Simulation summary

| compound | system | method | remark | result |
|---|---|---|---|---|
| electron-induced heterolytic dissociation WOCl4(OH2) → WOCl4⁻ + H2O⁺ in the gas phase | - | CCSD(T)//ωB97X-D3(BJ) | not checked against measurements; some of this molecule's thresholds have a large triples correction | reaction threshold energy from thermochemistry at 0 K 9.44 eV |
| a free-standing (111) film of 6 cation layers cut from polar orthorhombic (Pca21) ZrO2 | polar axis c, with 1 × (OH⁻ added on the positive face and H⁺ added on the negative face), doped with 2 Y for Zr and 1 O vacancy per 46 Å² cell, dopants in the outermost cation layer at the polarization's positive face | r²SCAN+rVV10 | not checked against measurements; includes a lasting rearrangement of the host | mean effective coordination number (ECoN) of Y 6.05; mean distance from Y to its bonded neighbours 2.302 Å; ⟨q_Bader⟩ of Y 2.26 e; min. Y–Y pair distance 3.52 Å; minimum distance between Y and the oxygen vacancy 3.48 Å; average bond vector change in regions remote from the dopants 0.00 Å |
| zinc-blende SiGe | Mn_Si center, an ordered alloy, charge 0, spin 3/2, about C3v symmetry, nucleus: Ge with 3 Si at 2.38 Å and 1 Mn at 2.45 Å, 2.45 Å from the atom with the most spin | HSE06 | may be spin-contaminated; sensitive to the k-mesh; rough, as it's sensitive to the k-mesh; the isotropic part lacks core polarization | smallest-magnitude principal value of the ⁷³Ge hyperfine tensor 5.44 MHz; principal HFCC A(⁷³Ge), intermediate in magnitude 5.44 MHz; largest-magnitude principal value of the ⁷³Ge hyperfine tensor 5.48 MHz |
| CF4 on unpassivated In0.5Ga0.5As(110) | molecular adsorption, coverage 0.69 nm⁻² | RPBE-D3//r²SCAN+rVV10 | the same calculation in r2SCAN+rVV10 missed its lab check; the alloy is an ordered stand-in | energy of adsorption, negative when adsorption is favorable -0.10 eV |